{"formula": "rhombohedral barium titanate", "case": "B_O", "xc": "DD-RSH-CAM", "remark": "the carriers may be the host's own; a charge may not be stable; a further charge may be stable", "minimum stable charge state [e]": -3}
{"formula": "cubic boron arsenide", "case": "Ta_i", "xc": "HSE", "remark": "a lower state may be missing; this method missed its lab check", "minimum stable charge state [e]": -1}
{"formula": "2H-WS2", "sg": "P63/mmc", "case": "Sb on W's site", "xc": "r2SCAN+rVV10 with HSE06 band edges", "remark": "a charge may not be stable; this method missed its lab check", "minimum stable charge state [e]": -2}
{"formula": "GaAl7N8", "sg": "Cm", "case": "Zr_Al, ordered compound, not a random alloy, Wyckoff site 4b, 4 × N at d_avg = 1.89 Å", "xc": "HSE", "remark": "a charge may not be stable; a lower state may be missing; a further charge may be stable; this method missed its lab check", "minimum stable charge state [e]": -2}
{"formula": "carbon (C)", "sg": "Fd-3m", "case": "Ni_C", "xc": "HSE", "remark": "this method missed its lab check", "minimum stable charge state [e]": -2}
{"formula": "Si2ON2", "sg": "Cmc21", "case": "interstitial Ta", "xc": "r2SCAN with HSE06 band edges", "remark": "a lower state may be missing; a further charge may be stable", "minimum stable charge state [e]": -3}
{"formula": "α-silicon nitride", "sg": "P31c", "case": "Se_N, 6c site, 3-fold coordinated by silicon, average site–Si distance 1.73 Å", "xc": "DD-RSH-CAM", "remark": "a charge may not be stable; the carriers may be the host's own; this method missed its lab check", "minimum stable charge state [e]": -4}
{"formula": "1T-hafnium disulfide", "case": "B_i", "xc": "DD-RSH-CAM", "remark": "a lower state may be missing; this method missed its lab check", "minimum stable charge state [e]": 0.00}
{"formula": "ScAl7N8", "sg": "Cm", "case": "La_Sc, ordered alloy", "xc": "DD-RSH-CAM", "minimum stable charge state [e]": 0.00}
{"formula": "PZT 50/50 (Pb2ZrTiO6)", "sg": "R3m", "case": "Cu_Pb, 3a site, CN = 9 (O), d_avg = 2.77 Å", "xc": "r2SCAN with HSE06 band edges", "remark": "a charge may not be stable; a lower state may be missing; the carriers may be the host's own; a further charge may be stable; this method missed its lab check", "minimum stable charge state [e]": -3}
{"formula": "2H-molybdenum disulfide", "sg": "P63/mmc", "case": "As_Mo", "xc": "HSE", "remark": "a charge may not be stable; this method missed its lab check", "minimum stable charge state [e]": -2}
{"formula": "CuAu-I GaAlAs2", "case": "Ir_Al, ordered alloy", "xc": "r2SCAN with HSE06 band edges", "remark": "a charge may not be stable", "minimum stable charge state [e]": -2}